DFT-r2SCAN run on rhodium (space group No. 225), Ti_Rh at the ISF on the (111) plane (remark: not checked against measurements) finished: segregation energy at the site closest to the fault plane (negative = bound) = -0.185 eV
DFT-r2SCAN run on titanium nitride (space group No. 225), (210) slab, bulk cleaved between layers separated by 0.95 Å, 16.1 Å slab with Ti and N in each outermost layer, after relaxation in the 1×1 cell, Ti lying 1.07 Å inward of the outermost atom (remark: r2SCAN probably overstates the clean faces' magnetism) finished: out-of-plane displacement Δz from the bulk site (positive outward) = -0.12 angstrom, in-plane displacement from the bulk position = 0.10 angstrom, QTAIM atomic charge = 1.74 e, closest Ti-N contact = 1.972 angstrom
rev-vdW-DF2 run on Ru(10-15): SiHSiH* → 2 SiH* (remark: not checked against measurements; an adsorbate has partly split) finished: ΔEr (each adsorbed species calculated separately) = -0.17 eV
DFT-HSE06 run on monoclinic hafnium oxide, N–F complex (N_O–F_O), charge -1, spin 1/2, on the O site with 4 Hf at a mean 2.20 Å and the O site with 3 Hf at a mean 2.08 Å, about C1 symmetry, nucleus: Hf with 6 O at 2.07 to 2.28 Å and 1 F at 2.17 Å, with the most spin (remark: hardly checked against measurements for such a metal; the orbital term is left out, and may be large; the isotropic part lacks core polarization) finished: principal component of A(¹⁷⁷Hf) with the smallest absolute value = 2.40 MHz, hafnium-177 hyperfine interaction tensor eigenvalue with the middle absolute value = -16.4 MHz, largest-magnitude principal value of the ¹⁷⁷Hf hyperfine tensor = -23.7 MHz
DFT-HSE06 run on N at the position of one O atom in amorphous HfO2 between Ru(0001) electrodes, site in the amorphous HfO2 film with 3 Hf bonds, 9.3 Å from the electrode's outermost plane at interface 1, 10.5×10¹³ cm⁻² (remark: one site in one model; includes a wider rearrangement of the stack; includes a false magnetism of the electrode; far spins add noise; not checked against measurements) finished: E_form (EF = electrode Fermi level, μ referenced to molecular N2 and O2) = 4.14 eV
DFT-r2SCAN run on cobalt disilicide (space group No. 225), substrate-free layer, 1.74 nm thick, parallel to the (111) plane, 17-layer slab, Si-terminated on both sides, outermost Si–Si interlayer spacing 1.53 Å before relaxation (remark: not checked against measurements) finished: energy per atom relative to the bulk crystal at 0 K (excess atoms referenced to diamond-structure Si) = 0.184 eV per atom, nominal-area surface energy γ (0 K, excess atoms at the chemical potential of bulk Si in the diamond structure) = 2.05 J m-2
PBE0-D3(BJ)//ωB97X-D3(BJ) run on the gas-phase dissociative electron attachment e⁻ + TiCl3(NCO) → TiCl3⁻ + NCO (remark: not checked against measurements) finished: thermochemical threshold at 0 K = 1.94 eV
HSE06 + Boltzmann transport with a constant mean free path run on Au2 Si2 Y1 (space group No. 139), cell and coordinates from the r²SCAN meta-GGA (remark: the same calculation in r2SCAN missed its lab check) finished: ordinary RH at 295 K (H ∥ a, low-field limit, negative if electron-like) = 4.44 ×10⁻¹⁰ m³/C, ordinary weak-field Hall coefficient at 295 K with the field along the c axis (negative for electron-like carriers) = 2.43 ×10⁻¹⁰ m³/C, directional mean of the ordinary Hall coefficient for ωcτ ≪ 1 at 295 K (RH < 0 for electrons) = 3.77 ×10⁻¹⁰ m³/C